We ran r2SCAN+rVV10 on Na-doped polar orthorhombic ZrO2 (Pca2₁) with Na on 6.25% of cation sites and charge-compensating vacancies on 4.69% of O sites (stress-free, one quasi-random Zr30Na2O61 cell, uniform polarization reversal through the tetragonal structure) (remark: not checked against measurements; the tetragonal structure is distorted; the reversed state isn't stable) and found that its activation energy to reach the tetragonal phase is 16.1 meV per formula unit. We ran r2SCAN+rVV10 on Ba-doped polar orthorhombic Hf0.5Zr0.5O2 (Pca2₁) with Ba on 3.12% of cation sites and charge-compensating vacancies on 1.56% of O sites ((111) film at -3% biaxial strain, one quasi-random Zr16Hf15BaO63 cell, uniform polarization reversal through the tetragonal structure) (remark: not checked against measurements; the tetragonal structure is distorted; the reversed state isn't stable) and found that its activation energy to reach the tetragonal phase is 24.2 meV per formula unit. We ran r2SCAN+rVV10 on polar orthorhombic (Pca21) Hf0.5Zr0.5O2 with Sr on 6.25% of the cation sites and compensating vacancies on 3.12% of the O sites ((001) film at 0% biaxial strain, one quasi-random Hf15Zr15Sr2O62 cell, uniform polarization reversal through the tetragonal structure) (remark: not checked against measurements; the tetragonal structure is distorted; the reversed state isn't stable) and found that its activation energy to reach the tetragonal phase is 28.2 meV per formula unit. We ran HSE06 on r2SCAN+rVV10 geometries on charge-compensated Al/Gd co-doped polar orthorhombic Hf0.5Zr0.5O2 (Pca2_1) with Al on 6.25% and Gd on 6.25% of cation sites and vacancies on 3.12% of O sites (stress-free, one quasi-random Hf14Zr14Al2Gd2O62 cell, uniform polarization reversal through the tetragonal structure) (remark: not checked against measurements; the tetragonal structure is distorted; the reversed state isn't stable) and found that its activation energy to reach the tetragonal phase is 5.9 meV per formula unit. When Y-doped polar orthorhombic ZrO2 (Pca2₁) with Y on 12.5% of cation sites and charge-compensating vacancies on 3.12% of O sites ((001) film at 0% biaxial strain, one quasi-random Zr28Y4O62 cell, uniform polarization reversal through the tetragonal structure) is calculated with r2SCAN+rVV10 (remark: not checked against measurements; a more distorted form of the stress-free polar phase is lower; the tetragonal structure is distorted; the reversed state isn't stable), the activation energy to reach the tetragonal phase is 8.1 meV per formula unit. We ran r2SCAN+rVV10 on Sr-doped polar orthorhombic HfO2 (Pca2₁) with Sr on 6.25% of cation sites and charge-compensating vacancies on 3.12% of O sites ((111) film at +2% biaxial strain, one quasi-random Hf30Sr2O62 cell, uniform polarization reversal through the tetragonal structure) (remark: not checked against measurements; the polar phase is strongly distorted; the tetragonal structure is distorted; the reversed state isn't stable) and found that its activation energy to reach the tetragonal phase is 16.5 meV per formula unit. When polar orthorhombic (Pca21) ZrO2 with Ge on 6.25% of the cation sites and Ce on 6.25% of the cation sites (stress-free, one quasi-random Zr28Ge2Ce2O64 cell, uniform polarization reversal through the tetragonal structure) is calculated with r2SCAN+rVV10 (remark: not checked against measurements; the reversed state isn't stable), the activation energy to reach the tetragonal phase is 2.3 meV per formula unit. We ran r2SCAN+rVV10 on polar orthorhombic (Pca21) ZrO2 with Ba on 6.25% of the cation sites and compensating vacancies on 3.12% of the O sites ((111) film at +2% biaxial strain, one quasi-random Zr30Ba2O62 cell, uniform polarization reversal through the tetragonal structure) (remark: not checked against measurements; the polar phase is strongly distorted; the tetragonal structure is distorted; the reversed state isn't stable) and found that its activation energy to reach the tetragonal phase is 16.1 meV per formula unit. We ran r2SCAN+rVV10 on Ca-doped polar orthorhombic ZrO2 (Pca2₁) with Ca on 6.25% of cation sites and charge-compensating vacancies on 3.12% of O sites ((111) film at 0% biaxial strain, one quasi-random Zr30Ca2O62 cell, uniform polarization reversal through the tetragonal structure) (remark: not checked against measurements; the polar phase is strongly distorted; the tetragonal structure is distorted; the reversed state isn't stable) and found that its activation energy to reach the tetragonal phase is 5.1 meV per formula unit.